Calculated properties

- LaCoO3 in P-1: r2SCANh calculated least direct gap 1.94 eV, density 7.20 g/cm³, energy above competing phases -34 meV/atom [measured: LaCoO3 (perovskite, R-3c): band gap 0.5 eV (low-spin state, t2g to eg gap), density 7.3 g/cm³ (from unit-cell volume)]
- GeW2S6 in P-3m1, no. 164: r2SCAN+rVV10 volume 18.6 Å³ per atom
- Ti3B2 in C2/m, no. 12: r²SCAN density 4.58 g/cm³, energy above competing phases 8 meV/atom, cohesive energy 5.99 eV/atom, states at Fermi level 0.48 per eV per atom
- Ge3MoN4 in P-1, no. 2: r²SCAN volume 14.1 Å³ per atom
- SrOs2O6 in R32: r²SCAN density 8.25 g/cm³, energy above competing phases 91 meV/atom, cohesive energy 5.50 eV/atom
- ScGaHfO5 in P-1: r2SCAN+rVV10 volume 10.9 Å³ per atom
- Ag2NbO3 in P21/c, no. 14: r²SCAN calculated band gap 0.00 eV
- Ni3MnO6 in R3, no. 146: r2SCAN+U shear modulus 108 GPa, Young's modulus 276 GPa